Calculated properties

Within DFT (PBEsol), the (11-20) surface of NaLi5P2 (P3m1) (6.5 Å film) is found to have a mean nearest-neighbour (NN) spacing of 2.502 Å, a film thickness measured between the outermost atomic centers of 6.512 Å and a minimum atomic pair distance r_min of 2.383 Å. Within HSE06@PBE, the (110) surface of galena (PbS) (Fm-3m) (16.7 Å film) is found to have a theoretical energy gap of 1.36 eV. When bulk PbS (cubic, Fm-3m) is measured, the band gap is 0.41 eV (298 K). Within RPBE, the neutral point defect V_Hf (site 2 of 2) in hafnium zirconium oxide (Hf3ZrO8) (P2/m) (24 atoms per supercell) is found to have a total spin moment per cell of 3.983 μ_B and a largest atomic spin magnetic moment of 0.584 μ_B. The point defect Al_Si (site 1 of 5) in GeSi5N8 (Pm) (20% Al substitution) was studied in r2SCAN meta-GGA, where its total spin moment per cell equals 0.946 μ_B and its largest atomic spin magnetic moment equals 0.215 μ_B. The (10-10) facet of hexagonal close-packed zinc (13.7 Å thick film) was studied in RPBE (remark: doubtful: it includes the strain energy of another functional's geometry), where its surface energy γ equals 0.43 J/m^2. Experiment gives Zn (P63/mmc) a mean surface energy of 0.83 J/m² (solid at melting point). Within DFT-LDA, the (001) facet of orthorhombic manganese phosphide (Pnma) (8.8 Å thick film) is found to have a magnetization M of 0.83 μB/atom. The (10-10) surface of MgZnSe2 (P63mc) (3.6 Å film) was studied in PBE+D3(BJ), where its theoretical E_g^dir equals 2.736 eV. Ge substituting for Si (site 1 of 2) in Pd2Si (P-62m) (5.56% Ge) was studied in DFT (PBEsol), where its density of states within about 0.4 eV of the Fermi energy equals 0.207 states/eV per atom. Hf2N2S (P63/mmc) was studied in PET-OMAD-S (machine-learned potential), where its volume per atom equals 13.9 Å³ per atom. Within SevenNet-0 (machine-learned potential), the (11-20) facet of PdNi intermetallic (R-3m) (8.0 Å thick film) is found to have a surface energy γ of 1.60 J/m^2. Within optB86b-vdW, Ru8CuAl7 intermetallic (I4/mmm) is found to have a density of states within about 0.4 eV of the Fermi energy of 0.823 states/eV per atom. Within DFT-LDA, the (110) facet of B2 MgAu (Pm-3m) (9.2 Å thick film) is found to have a density of states within about 0.2 eV of the Fermi energy of 0.313 states/eV per atom.